ordered SrBr0.25Cl1.75 in P-43m by PET-OMAD-S (machine-learned potential) → bulk modulus 37 GPa